## Ir10Be3Ga7(100) surface (No. 99)
r²SCAN results
γ_surf: 1.94 J m⁻²

## tetragonal Ni12P5(321) surface, NSP calculation
r²SCAN results
γ_surf: 1.56 J m⁻²

## CoAlTe3(10-14) surface (No. 160), NSP calculation
r2SCAN+rVV10 results
remark: may be polar
γ_surf: 0.54 J m⁻²

## CaTi3SiN2 (P4/nmm), (001) surface
r²SCAN results
γ_surf: 0.53 J m⁻²

## ZrOsTe(100) surface (No. 216)
r²SCAN results
γ_surf: 1.78 J m⁻²

## MgPt3Al4(10-11) surface (No. 166)
r²SCAN results
γ_surf: 1.27 J m⁻²

## NiSn (C2/m), (20-1) surface, no spin
r²SCAN results
γ_surf: 1.20 J m⁻²

## Ba3Al12S20(001) surface (No. 4)
r²SCAN results
γ_surf: 0.57 J m⁻²

## rocksalt thorium mononitride(311) surface
r²SCAN results
γ_surf: 1.54 J m⁻²

## Na2ZnSe2(101) surface (No. 72)
r2SCAN+rVV10 results
γ_surf: 0.47 J m⁻²

## Ba2ScGaSnO3 (P4/nmm), (001) surface
r²SCAN results
γ_surf: 0.62 J m⁻²

## Ni6O5(O2) (No. 164), (0001) face
r2SCAN+U results
γ_surf: 1.42 J m⁻²